Relaxed structures from a DFT study of the aqueous cleavage of the Si-Si bond of Si(OH)3-SiH2CH3 (a cluster model of carbon-doped silicon) by HF2⁻; 3 further explicit waters

They can include metastable forms and fragments. Learned potentials proposed many of the starting structures.

The reactants' complex (1 C, 2 F, 15 H, 6 O and 2 Si atoms, charge -1, singlet), relaxed in B3LYP-D4 in a continuum of water:
26
pbc="F F F"
C 2.4 2.018 -2.82
Si 1.58 2.717 -1.282
Si 0.297 1.083 -0.209
O 1.228 -0.199 0.269
O -0.361 1.741 1.152
O -0.858 0.561 -1.263
F -0.964 -3.25 0.196
F 0.91 -2.57 -0.946
O -2.619 -1.133 -0.108
O -1.96 -0.069 2.417
O -0.544 -2.36 2.694
H 1.64 1.661 -3.532
H 3.018 2.778 -3.323
H 3.047 1.165 -2.555
H 0.721 3.883 -1.639
H 2.614 3.222 -0.333
H 1.164 -1.042 -0.235
H -0.937 1.147 1.698
H -1.541 -0.074 -0.909
H 0.03 -2.91 -0.424
H -2.594 -0.742 0.792
H -2.084 -1.955 -0.022
H -2.492 0.127 3.203
H -1.434 -0.885 2.63
H 0.405 -2.174 2.76
H -0.666 -2.738 1.789

The products' complex (1 C, 2 F, 15 H, 6 O and 2 Si atoms, charge -1, singlet), relaxed in B3LYP-D4 in a continuum of water:
26
pbc="F F F"
C 1.129 -1.589 -0.083
Si 2.548 -0.81 -1.014
Si -1.832 -0.141 -2.053
O -1.232 -1.343 -2.983
O -2.436 -0.698 -0.669
O -0.773 1.07 -1.889
F -3.051 0.383 -2.98
F -2.351 0.607 1.449
O -0.371 -0.19 2.941
O 1.435 1.636 1.979
O -0.736 2.38 0.387
H 1.481 -2.013 0.871
H 0.671 -2.401 -0.672
H 0.355 -0.841 0.142
H 3.651 -1.785 -1.225
H 3.107 0.341 -0.251
H -0.502 -1.876 -2.635
H -2.41 -0.161 0.201
H 2.122 -0.308 -2.346
H -1.392 1.798 0.854
H -1.169 0.087 2.409
H -0.617 -0.043 3.867
H 2.126 1.165 1.489
H 0.867 0.929 2.375
H -0.725 1.596 -1.031
H 0.107 2.207 0.866

An intermediate (1 C, 2 F, 15 H, 6 O and 2 Si atoms, charge -1, singlet), relaxed in B3LYP-D4 in a continuum of water:
26
pbc="F F F"
C 3.283 -2.095 0.891
Si 1.773 -2.299 -0.212
Si 0.219 -0.543 -0.096
O 1.051 0.329 1.261
O 0.415 0.813 -1.095
O -1.136 -0.604 0.893
F -0.7 -1.358 -1.407
F 0.042 2.128 2.428
O -2.968 -0.04 -2.348
O -3.379 1.99 -0.461
O -0.878 3.026 -0.028
H 3.987 -2.935 0.771
H 3.816 -1.162 0.646
H 2.982 -2.045 1.95
H 1.078 -3.574 0.14
H 2.222 -2.466 -1.627
H 1.97 0.574 1.075
H -0.377 2.309 -0.482
H -1.894 -1.035 0.475
H 0.498 1.308 1.907
H -2.179 -0.529 -2.041
H 0.082 0.677 -1.995
H -3.669 1.591 0.373
H -3.101 0.664 -1.674
H -0.644 2.891 0.913
H -2.494 2.387 -0.257

An intermediate (1 C, 2 F, 15 H, 6 O and 2 Si atoms, charge -1, singlet), relaxed in B3LYP-D4 in a continuum of water:
26
pbc="F F F"
C 1.174 -2.833 -0.741
Si 1.958 -1.188 -1.375
Si -2.033 -0.133 -0.749
O -2.973 1.012 -0.12
O -1.537 -1.142 0.452
O -0.814 0.437 -1.639
F -3.003 -1.007 -1.701
F -1.884 3.105 0.809
O -0.202 -0.026 2.61
O 0.21 2.368 1.618
O 1.847 2.043 -0.395
H 1.807 -3.724 -0.885
H 0.216 -3.026 -1.257
H 0.96 -2.757 0.341
H 2.454 -1.59 -2.759
H 3.303 -1.194 -0.659
H -2.56 1.856 0.242
H -1.008 -1.922 0.216
H 0.139 0.061 -1.514
H -0.777 2.73 1.233
H -0.78 -0.009 3.389
H -0.724 -0.48 1.909
H 0.064 1.455 2.027
H 0.839 2.242 0.833
H 1.579 2.611 -1.135
H 1.743 1.11 -0.747
